First-principles data

crystal	symmetry	case	theory	remark	result
CuSrO4	No. 2	-	MACE-MPA-0 (machine-learned potential)	doubtful: it relaxed to a cell whose proportions differ from the given one's by over 8%	lowest zone-centre optic mode frequency (negative when imaginary) 75.30 cm^-1
Sr5S4Se	C2/m	-	HSEsol	doubtful	effective mass of electrons 0.40 mₑ
PtSbAs	P21/c	(100) surface, 12.5 Å film	r2SCAN+SOC	-	electron work function 4.86 eV
NbPdSi	Pnma	(110) surface, 9.7 Å film	optB88-vdW	-	electron work function 4.14 eV
Ga4InP4As	No. 8	-	r²SCAN	-	V/N 21.7 Å^3/atom
(111) Rh3Ti surface	No. 221	8.8 Å film	MS-PBEl	doubtful: it includes the strain energy of another functional's geometry	surface energy γ 2.37 J/m²
Sr2Ni4Ga3Sn	C222	Fe substituting for Ni (site 2 of 3), 1 in 12	HSE06	doubtful	substitution energy 0.44 eV
Li3YAs2	C2/m	Se substituting for As, 1 in 8	r²SCAN	-	cell length a 7.298 Å; lattice parameter b 4.209 Å; cell length c 6.803 Å; avg. dopant–NN distance (10 neighbors) 2.870 Å; change in average atomic volume -0.311 %
L12 AlPt3	-	germanium on the aluminum site, 1 in 8	GGA-PBEsol	-	density of states within about 0.4 eV of the Fermi energy 0.554 states/eV per atom
α-zirconium nitride chloride	No. 59	2D slab, 3 layers	TM	-	ionization energy 6.51 eV
ZrHf3S5Se3	No. 156	neutral sulfur-on-selenium antisite defect (site 3 of 3), 36-atom cell	r2SCAN+D3(BJ)	-	theoretical width of the largest electronic gap close to EF 0.638 eV; theoretical energy gap between occupied and unoccupied states 0.638 eV
Rh2SrSiAs	No. 107	-	r²SCAN	-	density of states within about 0.2 eV of the Fermi energy 0.505 states/eV per atom
SnTe5	No. 10	-	optPBE-vdW	doubtful: it includes the strain energy of another functional's geometry	formation enthalpy -0.04 eV per atom
CoHf3Ge2	No. 62	-	r²SCAN	-	density of states within about 0.4 eV of the Fermi energy 0.572 states/eV per atom
Sc6S5	No. 12	-	GGA-PBEsol	-	θD^el 482.9 K
(010) CuY2Mg2 surface	No. 72	13.5 Å film	HSE12	-	electron work function 2.91 eV
Al2V3C	No. 213	cadmium on the aluminum site, 1 in 8	optB88-vdW	-	density of states within about 0.4 eV of the Fermi energy 0.533 states/eV per atom
Zn2Au2Ba3P4	No. 164	copper on the zinc site, 1 in 8	PET-OMat-S (machine-learned potential)	-	substitution energy 0.60 eV
Y2SrF8	No. 5	-	HSE06	-	theoretical Eg^dir 8.892 eV
(100) ZnNa2SiSe4 surface	No. 82	16.6 Å film	r²SCAN	-	ionization energy 6.02 eV
HfGa2-type Al2Ti	-	silver on the aluminum site (next to 8 Al and 4 Ti), 1 in 16	r2SCAN+SOC	-	density of states within about 0.4 eV of the Fermi energy 0.432 states/eV per atom
(100) sodium iodate surface	No. 62	6.4 Å film	HSE06	-	ionization energy 7.91 eV
AgLa3Mg2	No. 123	-	r²SCAN	-	theoretical energy band gap 0.00 eV
Ru6TaHf5	No. 71	neutral hafnium-site vacancy (site 3 of 3), 24-atom cell	HSE12s	-	density of states within about 0.4 eV of the Fermi energy 0.182 states/eV per atom
Mn2K3O8	No. 166	neutral potassium-site vacancy (6-fold site), 26-atom cell	r²SCAN	-	density of states within about 0.4 eV of the Fermi energy 0.319 states/eV per atom; degree of spin polarisation around EF 63.49 %; net spin magnetic moment per cell 1 μB; highest spin moment of any atom 0.423 μB
L12 SnNi3	No. 221	calcium on the tin site, 1 in 8	r2SCAN+SOC	-	density of states within about 0.4 eV of the Fermi energy 0.864 states/eV per atom
(110) NiRuTi2Sb2 surface	No. 122	6.3 Å film	HISS	-	electron affinity 3.81 eV
Pb3Cd2S5	C2/m	-	r²SCAN	-	cell length a 12.69 Å; lattice parameter b 5.859 Å; cell length c 9.037 Å; crystallographic density Dx 6.915 g/cm³; average nearest-neighbor distance ⟨dNN⟩ 2.742 Å; conventional unit cell angle β 134.0 degrees
W2MoCrN4	P-6m2	(11-20) surface, 5.6 Å film	r²SCAN	-	average nearest-neighbor distance ⟨dNN⟩ 2.018 Å; vertical distance between the film's topmost and bottommost nuclei 4.085 Å; minimum distance between any two atoms 1.921 Å
GeSi5	No. 5	neutral silicon-site vacancy (site 5 of 6), 48-atom cell	HSE06	-	theoretical width of the largest electronic gap close to EF 0.402 eV; theoretical energy gap between occupied and unoccupied states 0.402 eV
PbCl2-type europium(II) chloride	-	neutral chlorine-site vacancy (12-fold site), 24-atom cell	r²SCAN	-	net spin magnetic moment per cell 57 μB; highest spin moment of any atom 6.648 μB
ScNaAsPO7	No. 1	-	HSE06	-	theoretical energy band gap 6.29 eV